When VPt3S3Se5 (space group Cm) is calculated with rVV10, the volume is 21 Å^3/atom.